When Ir [Fm-3m] (under a constant hydrostatic pressure of 8 GPa, in tension along [100], other stresses relaxed, stress and strain counted from the hydrostatic state) is calculated with r2SCAN meta-GGA (remark: past the first instability in r2SCAN), the volume strain εV in tension at ε = 27.5% is 13.5 %, the volume strain εV in tension at ε = 30% is 14.9 % and the volume strain εV in tension at ε = 32.5% is 16.2 %.